Simulation summary

compound	symmetry	case	theory	remark	result
C54 TiSi2	Fddd, orthorhombic	Cd_{Ti} center, 1 of 12 replaced	HSE06	doubtful: it includes the strain energy of another functional's geometry	ΔE_sub 4.49 eV
trigonal PtCu2(11-20) surface	P-3m1, trigonal	8.0 Å thick film	EV93	-	density of states N(E) averaged over approximately E_F ± 0.2 eV 0.595 states/eV per atom
tetragonal SrHfO3	I4/mcm, tetragonal	Ir_{Sr} center, 1 of 6 replaced	LDA	-	total spin moment per cell 3.002 μ_B; highest spin moment of any atom 2.217 μ_B
rhombohedral MnIn2HfO6	R3, rhombohedral	-	MVS	-	computed widest gap in the density of states around E_F 1.358 eV; computed energy separation between the highest filled and lowest empty states 1.358 eV
orthorhombic Ca2MgAsSb(100) surface	Cmc21, orthorhombic	6.6 Å thick film	HSE12s+SOC	-	valence band maximum below the vacuum level 4.06 eV
rock salt ScS	-	-	WC	-	density of states N(E) averaged over approximately E_F ± 0.4 eV 0.542 states/eV per atom
tetragonal Ag6GeSO8	I41/amd, tetragonal	-	HSE06	doubtful	computed widest gap in the density of states around E_F 0.800 eV
Rb3Te2Se	P3	-	vdW-DF2	-	electron effective mass m* 0.29 m_0
Ag7Zn2Ga2	Imm2	(010) surface, 5.9 Å film	r2SCAN	-	specific surface energy 0.81 J/m^2
VAu3	I4/mmm	neutral V vacancy, 32-atom cell, Au-rich	PBEsol	-	energy of formation 0.77 eV
orthorhombic Mn2Rh3Ge(010) surface	Cmmm, orthorhombic	19.2 Å thick film	PET-OMat-S (machine-learned potential)	-	specific surface energy 1.37 J/m^2
orthorhombic LaNpAu4Ge4	Cmmm, orthorhombic	-	PBEsol+D3(BJ)-ATM	-	heat of formation -0.20 eV/atom